Computed values

| Crystal | Symmetry | System | Theory | Result |
|---|---|---|---|---|
| La5Si3O | Fmmm, No. 69 | substitutional F impurity at the O site (F(O)), 1 in every 4 substituted | DFT-r2SCAN | substitution energy 0.2 eV |
| Fe3Al2Si | P63/mmc | (10-10) surface, 12.4 Å film | DFT-r2SCAN | density of states within about 0.2 eV of the Fermi level 0.440 states/eV per atom; spin polarisation near the Fermi level -23.18 %; largest spin moment on one atom 2.563 μB |